Task: estimate the hybrid DFT (HSE06) result for Ba2AgO6I (Fm-3m) (at 12 GPa).
Answer: calculated band gap 0.86 eV

Task: estimate the HSE06@PBE result for triclinic HfZr₃O₈ (P1).
Answer: calculated direct band gap 5.689 eV